Simulation summary

Q: What does r²SCAN+SOC give for the (100) surface of Pd3AuIn (Cmcm) (9.2 Å film)?
A: The density of states N(E) averaged over approximately EF ± 0.2 eV is 0.500 states/eV per atom.